When the F interstitial at the (211) twin boundary of C11b-type WSi2 (one segregated atom for every 0.85 nm² of boundary) is calculated with RPBE (remark: not checked against measurements), the segregation energy from an interstitial site in bulk WSi2 (negative if bound) (most stable site) is -2.98 eV.